Computed values

Formula  Symmetry  Case  Functional  Result
hexagonal MoN2 (molybdenum dinitride)  P-6m2  -  r²SCAN  largest principal value of the r2SCAN BTE lattice thermal conductivity tensor at 300 K 181.04 W/m-K
CaTi(BO3)2  R-3  (10-17) surface  r²SCAN  surface formation energy 0.89 J/m^2
(11-20) trigonal AlSnAsO6 surface  P312  -  r²SCAN  VBM depth below vacuum 8.06 eV
C10H17  P-1  -  HSE06+D3  calculated VBM–CBM gap 3.58 eV
rhombohedral Al2BiSb  R3m  -  r2SCAN+rVV10  formation enthalpy -0.10 eV per atom
Bi4Te  P-3m1  -  r2SCAN+rVV10  formation enthalpy -0.05 eV per atom
Tl2In10Sn3Te19  C2  -  r2SCAN+rVV10  ρ 5.89 g cm⁻³; energy relative to competing phases 25 meV per atom; atomization energy per atom 3.01 eV per atom
BiAl2Se4  P4/nnc  (110) surface  r2SCAN+rVV10  surface formation energy 0.41 J/m^2
(102) orthorhombic Nb5ReNi2B6 surface  Amm2  without spin polarization  r²SCAN  surface formation energy 3.31 J/m^2
(011) monoclinic K2CuHgSiAs3 surface  Pm  -  r2SCAN+rVV10  surface formation energy 0.42 J/m^2
tetragonal InNb2O6  P4_2/mnm  -  r2SCAN, from the Fermi surface  average plasma frequency ω_p 0.34 eV
orthorhombic La2SnS5  Pbam  -  r²SCAN  net magnetic moment μ 0.00 μ_B/atom